First-principles data

CuSrSb (space group P-6m2) by r2SCAN+rVV10 → mean Bader charge (Sr) 1.42 e, mean Bader charge (Cu) -0.32 e, mean Bader charge (Sb) -1.09 e
InCuZr2 (space group P4/mmm) by r²SCAN → mean Bader charge (Zr) 1.03 e, mean Bader charge (Cu) -1.19 e, mean Bader charge (In) -0.87 e
SnMo4GeC2 (space group P-6m2) by r²SCAN → mean Bader charge (Mo) 0.93 e, mean Bader charge (Sn) -0.23 e, mean Bader charge (Ge) -0.52 e, mean Bader charge (C) -1.49 e
Co4ScP2 (space group P42/mnm) by r²SCAN → mean Bader charge (Sc) 1.64 e, mean Bader charge (Co) 0.03 e, mean Bader charge (P) -0.88 e
CrZn2Al8 (space group C2/m) by r²SCAN → mean Bader charge (Cr) -0.14 e, mean Bader charge (Zn) -0.57 e, mean Bader charge (Al) 0.16 e
ZnPdGd (space group P-62m) by r²SCAN → mean Bader charge (Gd) 1.51 e, mean Bader charge (Pd) -1.32 e, mean Bader charge (Zn) -0.18 e
W2V3O12 (space group Pbcn) by r2SCAN+U → mean Bader charge (V) 2.25 e, mean Bader charge (W) 3.09 e, mean Bader charge (O) -1.08 e
Fe2CdRbBr8 (space group C2/m) by r2SCAN+U+rVV10 → mean Bader charge (Rb) 0.88 e, mean Bader charge (Cd) 1.10 e, mean Bader charge (Fe) 1.33 e, mean Bader charge (Br) -0.58 e
PaCa2Cs3Se6 (space group C2/m) by r2SCAN+rVV10 → mean Bader charge (Cs) 0.77 e, mean Bader charge (Ca) 1.51 e, mean Bader charge (Pa) 2.21 e, mean Bader charge (Se) -1.26 e
Au12Cu6Pd (space group R-3) by r²SCAN → mean Bader charge (Pd) 0.07 e, mean Bader charge (Cu) 0.37 e, mean Bader charge (Au) -0.19 e
Ca6RhAu2 (space group P-62m) by r²SCAN → mean Bader charge (Ca) 1.25 e, mean Bader charge (Rh) -2.99 e, mean Bader charge (Au) -2.25 e
K2MgRh2O6 (space group R-3) by r²SCAN → mean Bader charge (K) 0.85 e, mean Bader charge (Mg) 1.74 e, mean Bader charge (Rh) 1.58 e, mean Bader charge (O) -1.10 e
Sn2PdRhSr (space group I-4m2) by r²SCAN → mean Bader charge (Sr) 1.44 e, mean Bader charge (Rh) -0.81 e, mean Bader charge (Pd) -0.73 e, mean Bader charge (Sn) 0.05 e
La2Rh5As2 (space group P4/mmm) by r²SCAN → mean Bader charge (La) 1.55 e, mean Bader charge (Rh) -0.53 e, mean Bader charge (As) -0.23 e
SnRh4Sr2Ge3 (space group P-4m2) by r²SCAN → mean Bader charge (Sr) 1.40 e, mean Bader charge (Rh) -0.80 e, mean Bader charge (Sn) 0.41 e, mean Bader charge (Ge) 0.00 e
ScFeLi2O4 (space group Imma) by r2SCAN+U → mean Bader charge (Li) 0.91 e, mean Bader charge (Fe) 1.86 e, mean Bader charge (Sc) 2.04 e, mean Bader charge (O) -1.43 e